Computed values

HSE06 gives a neutral W antisite on the Mo site (WMo) (next to 8 Mo) in WMo$_{8}$ (I4/mmm) (supercell of 27 atoms) a DOS near E$_{F}$ (about ±0.4 eV) of 0.469 states/eV per atom. r2SCAN predicts that a CsBeBr$_{3}$(010) slab (Cmc2$_{1}$) (21.4 Å thick film) (remark: doubtful: the cells may differ in a second way, such as a distortion that only some of them made, so their differences needn't come from the stated change) has a CBM depth below vacuum of 1.39 eV. r2SCAN predicts that Sc substituting for Rh in PdRhSe3 (R-3) (1 in 6) has a lattice parameter a of 6.420 angstrom, a unit-cell edge length c of 16.96 angstrom, a mean distance between the dopant and its 6 nearest neighbours of 2.652 angstrom and a relative change in volume per atom of 2.020 %. B3PW91 predicts that a Nb substitutional on Sc (NbSc) in wolframite-type ScTaO$_{4}$ (P2/c) (1 out of 4) has a theoretical width of the largest electronic gap close to E$_{F}$ of 3.514 eV, a theoretical ε(lowest unoccupied) − ε(highest occupied) of 1.769 eV, a total spin magnetic moment of the cell of 2 Bohr magnetons and a largest local magnetic moment (spin contribution) of 1.418 Bohr magnetons. HSE06 gives Cu$_{2}$CdIn$_{2}$Se$_{5}$ (P1) a theoretical width of the largest electronic gap close to E$_{F}$ of 0.577 eV and a theoretical ε(lowest unoccupied) − ε(highest occupied) of 0.577 eV. HISS gives the (010) surface of Rh2S3 (Pbcn) (6.0 Å film) (remark: doubtful: it includes the strain energy of another functional's geometry) a γ$_{surf}$ of 1.39 J m⁻². PBEsol gives Ta9VGe6 (Amm2) a DOS near E$_{F}$ (about ±0.4 eV) of 0.576 states/eV per atom. r²SCAN+SOC gives a neutral Pt-on-Mo antisite (site 4 of 5) in WMo8Pt3 (P2/m) (24-atom cell, from the pure elements) (remark: doubtful: it includes the strain energy of another functional's geometry) a formation energy E$_{f}$ of -0.69 eV. PBEsol predicts that a neutral Sn-site vacancy (VSn) (next to 6 Ag, 2 In and 4 Sn) in Au$_{2}$Ag$_{7}$InSn$_{2}$ (Amm2) (vs. pure elements, 36 atoms/cell) (remark: doubtful) has a formation energy E$_{f}$ of -0.64 eV. r²SCAN+rVV10 gives a Pb substitutional on In (PbIn) (site 5 of 7) in In$_{7}$P$_{6}$Sb (Cm) (1 out of 21) (remark: doubtful: it includes the strain energy of another functional's geometry) a substitutional energy of 1.41 eV. mBEEF gives the (0001) surface of Nb3N2 (R-3c) (10.3 Å film) (remark: doubtful: it includes the strain energy of another functional's geometry) a γ$_{surf}$ of 2.34 J m⁻². HSE06 predicts that a Pd substitutional on Pt (PdPt) (4-fold site) in Ca$_{2}$TiPt$_{3}$Si$_{4}$ (C222) (1 out of 9) has a DOS near E$_{F}$ (about ±0.4 eV) of 0.370 states/eV per atom.